Calculated properties

crystal	symmetry	method	remark	E_mix (ref. CsCl and RbCl, both Fm-3m) [meV per atom]
ordered Cs0.25Rb0.75Cl	Pm-3m, cubic	HSE06 hybrid DFT	doubtful: it includes the strain energy of another functional's geometry	10.14
ordered Cs0.5Rb0.5Cl	P4/mmm, tetragonal	HSE06 hybrid DFT	doubtful: it includes the strain energy of another functional's geometry	12.27